First-principles data

Al_Hf–Va_O in ferroelectric orthorhombic hafnium dioxide (charge +2, spin 1/2, on the O site with 4 Hf at a mean 2.18 Å, about C1 symmetry, nucleus: O with 1 Al at 1.96 Å and 2 Hf at 2.05 to 2.17 Å, 2.38 Å from the atom with the most spin) was studied in r²SCAN on HSE06 geometries (remark: the electron may be partly the host's own; in a test radical the isotropic part was over 25% off the all-electron value), where its ¹⁷O isotropic hyperfine coupling constant equals -46.5 MHz and its anisotropic ¹⁷O hyperfine coupling constant b (A∥ = a + 2b) equals -35.2 MHz.

Within hybrid DFT (HSE06), Y_Al–H_i in α-aluminium oxide (charge 0, spin 1/2, about C1 symmetry, nucleus: O with 3 Al at 1.83 to 1.96 Å, 1 H at 2.00 Å and 1 Y at 2.07 Å, 2.0 Å from the atom with the most spin) (remark: this charge is never the stable one) is found to have a ¹⁷O isotropic hyperfine coupling constant of -47.2 MHz, an anisotropic ¹⁷O hyperfine coupling constant b (A∥ = a + 2b) of -8.32 MHz, a nuclear quadrupole coupling constant of ¹⁷O of 3.29 MHz, an asymmetry parameter of the electric-field-gradient (EFG) tensor of 0.66, a ∫(ρ↑ − ρ↓) dV over the atom's Voronoi cell of 0.046 electrons and a net s-electron spin within the atom's projector augmented-wave sphere of 0.005 electrons.

Within DD-PBE0 on HSE06 geometries, Hf on Si's site next to Hf on Si's site in α-quartz SiO2 in P3221 (charge -1, spin 1/2, about C1 symmetry, nucleus: O with 2 Si at 1.61 to 1.62 Å, 3.57 Å from the atom with the most spin) is found to have a ¹⁷O isotropic hyperfine coupling constant of -15.4 MHz, an anisotropic ¹⁷O hyperfine coupling constant b (A∥ = a + 2b) of -1.24 MHz, a nuclear quadrupole coupling constant of ¹⁷O of -5.35 MHz and a ∫(ρ↑ − ρ↓) dV over the atom's Voronoi cell of 0.032 electrons.

Within r²SCAN on HSE06 geometries, La on Hf's site next to La on Zr's site in HfZrO4 in Pc (polar orthorhombic phase, Hf and Zr in alternate (001) planes, charge -1, spin 1/2, about C1 symmetry, nucleus: O with 2 Hf at 2.07 to 2.11 Å and 1 Zr at 2.16 Å, 2.68 Å from the atom with the most spin) (remark: this charge is never the stable one; the defect's images may have set the spin's place; in a test radical the isotropic part was over 25% off the all-electron value) is found to have a ¹⁷O isotropic hyperfine coupling constant of -8.97 MHz and an anisotropic ¹⁷O hyperfine coupling constant b (A∥ = a + 2b) of -8.59 MHz.

Within DD-PBE0 on HSE06 geometries, C_O–Nb_Zr in monoclinic zirconium oxide in P21/c, no. 14 (charge -2, spin 1/2, on the O site with 4 Zr at a mean 2.21 Å, about C1 symmetry, nucleus: O with 3 Zr at 2.13 to 2.17 Å and 1 Nb at 2.33 Å, 2.33 Å from the atom with the most spin) is found to have a ¹⁷O isotropic hyperfine coupling constant of -2.94 MHz, an anisotropic ¹⁷O hyperfine coupling constant b (A∥ = a + 2b) of -1.91 MHz, a nuclear quadrupole coupling constant of ¹⁷O of -0.75 MHz and a ∫(ρ↑ − ρ↓) dV over the atom's Voronoi cell of 0.015 electrons.

Na_Mg–Na_Mg in magnesia (charge -1, spin 1/2, about C2v symmetry, nucleus: O with 4 Mg at 2.00 to 2.07 Å and 2 Na at 2.21 Å, 3.37 Å from the atom with the most spin) was studied in hybrid DFT (HSE06) (remark: HSE06, which gave the structure, may spread the hole too far), where its ¹⁷O isotropic hyperfine coupling constant equals -2.27 MHz, its anisotropic ¹⁷O hyperfine coupling constant b (A∥ = a + 2b) equals -4.87 MHz, its nuclear quadrupole coupling constant of ¹⁷O equals -0.90 MHz, its asymmetry parameter of the electric-field-gradient (EFG) tensor equals 0.73, its ∫(ρ↑ − ρ↓) dV over the atom's Voronoi cell equals 0.029 electrons and its net s-electron spin within the atom's projector augmented-wave sphere equals 0.001 electrons.

Within r²SCAN on HSE06 geometries, Ru on Ge's site in rutile GeO2 in P42/mnm (charge +1, spin 3/2, about D2h symmetry, nucleus: O with 3 Ge at 1.87 to 1.92 Å, 4.41 Å from the atom with the most spin, mean of 8 alike) (remark: in a test radical the isotropic part was over 25% off the all-electron value) is found to have a ¹⁷O isotropic hyperfine coupling constant of -0.40 MHz and an anisotropic ¹⁷O hyperfine coupling constant b (A∥ = a + 2b) of -0.36 MHz.

Within DD-PBE0 on HSE06 geometries, La_Hf–P_Si in hafnon (hafnium orthosilicate) (charge -1, spin 1/2, about C1 symmetry, nucleus: O with 1 P at 1.61 Å and 2 Hf at 2.18 to 2.30 Å, 1.61 Å from the atom with the most spin) (remark: this charge is never the stable one) is found to have a ¹⁷O isotropic hyperfine coupling constant of -35.8 MHz, an anisotropic ¹⁷O hyperfine coupling constant b (A∥ = a + 2b) of -6.77 MHz, a nuclear quadrupole coupling constant of ¹⁷O of -5.80 MHz and a ∫(ρ↑ − ρ↓) dV over the atom's Voronoi cell of 0.044 electrons.

The point defect Be_Ga in β-gallia (charge 0, spin 1/2, on the Ga site with 4 O at a mean 1.84 Å, about Cs symmetry, nucleus: O with 1 Be at 1.60 Å and 2 Ga at 1.83 to 1.94 Å, 2.69 Å from the atom with the most spin, mean of 2 alike) was studied in PBEsol on HSE06 geometries, where its ¹⁷O isotropic hyperfine coupling constant equals -3.78 MHz, its anisotropic ¹⁷O hyperfine coupling constant b (A∥ = a + 2b) equals -11.5 MHz, its nuclear quadrupole coupling constant of ¹⁷O equals 4.55 MHz and its ∫(ρ↑ − ρ↓) dV over the atom's Voronoi cell equals 0.073 electrons.

Within PBEsol on HSE06 geometries, Si_Y–Va_O in bixbyite yttrium(III) oxide (charge +2, spin 1/2, on the Y site with 6 O at a mean 2.28 Å, about C1 symmetry, nucleus: O with 4 Y at 2.20 to 2.36 Å, 6.06 Å from the atom with the most spin) is found to have a ¹⁷O isotropic hyperfine coupling constant of -12.2 MHz, an anisotropic ¹⁷O hyperfine coupling constant b (A∥ = a + 2b) of -1.36 MHz, a nuclear quadrupole coupling constant of ¹⁷O of -0.72 MHz and a ∫(ρ↑ − ρ↓) dV over the atom's Voronoi cell of 0.011 electrons.